Calculated properties

Interstitial F in RuTi (Pm-3m, #221) (at 1 bar F<sub>2</sub>, assuming no compound formation) was studied in r2SCAN+rVV10 on rescaled r2SCAN geometries (remark: not checked against measurements), where its common logarithm of the equilibrium F-to-host atom ratio in solid solution at 100 °C equals -12.1, its common logarithm of the equilibrium F-to-host atom ratio in solid solution at 400 °C equals -8.3 and its common logarithm of the equilibrium F-to-host atom ratio in solid solution at 800 °C equals -6.5. Interstitial F in V<sub>2</sub>N (P-31m, #162) (at 1 bar F<sub>2</sub>, assuming no compound formation) was studied in r2SCAN+rVV10 on rescaled r2SCAN geometries (remark: not checked against measurements; beyond the dilute limit, so only a formal value), where its common logarithm of the equilibrium F-to-host atom ratio in solid solution at 100 °C equals 5.6, its common logarithm of the equilibrium F-to-host atom ratio in solid solution at 400 °C equals 0.9 and its common logarithm of the equilibrium F-to-host atom ratio in solid solution at 800 °C equals -1.2.